Calculated properties

- thermal ALD of NiSi on Ni/Si-terminated NiSi(111) from NiCp2, then SiH3Cl, doses: 10 Pa for 2 s then 100 Pa for 10 s, with 5 s purges: a mean-field microkinetic model on optB88-vdW//rev-vdW-DF2 (worse than guessing on published processes) (remark: this model missed its lab check; the model has no sink for the precursor's carbon, so any that stays limits growth; no growth of NiSi; that may be false, as this functional puts deposition too far uphill) net growth per cycle (GPC) of Ni at 100 °C 0.00 atoms/nm², net growth per cycle (GPC) of Si at 100 °C 0.00 atoms/nm²
- low-density non-crystalline InGaZnO₄ (mass density 5.24 g/cm³), O atom (neighbours Zn at 1.91 Å (which has 4 O), Zn at 1.97 Å (4 O), In at 2.11 Å (6 O)), undefected host, quenched structure no. 3, broadening width 1 eV, energies corrected to reproduce the experimental peak in ZnO: LAK with a full core hole on r2SCAN geometries (remark: such values missed their lab check; a learned potential made the glass) O K-edge onset energy (σ = 0.25 Mb) 531.37 eV, O K-edge XAS centroid (528–548 eV) 538.39 eV, X-ray absorption peak energy E_p (O K edge, 1st of 3 peaks) 533.3 eV, O K-edge NEXAFS peak energy (2nd peak out of 3) 538.1 eV, position of the 3rd of 3 oxygen K-edge X-ray absorption peaks 546.9 eV
- zircon-type ZrSiO₄, F_O–Hᵢ pair, charge -1, C1 symmetry, local vibrational mode: the 3rd highest of 4, a bend or wag of H across its bond to Si, in a phonon gap: r²SCAN kinetic energy distribution (KED) fraction for the H atom in the defect 0.49, fraction of the mode's kinetic energy on a nearby O atom 0.18, squared amplitude of the normalized mass-weighted eigenvector on a Si atom 1.46 Å from the defect H 0.16, vibration angle of the defect's H atom with respect to the c-axis 46 °
- tetragonal (P42/nmc) ZrO2 with Cr on 6.25% of the cation sites and compensating vacancies on 1.56% of the O sites, stress-free, one quasi-random Zr30Cr2O63 cell: HSE (remark: not checked against measurements; the tetragonal cell is distorted, and is tetragonal only on average) ⟨ε_∞⟩ 4.68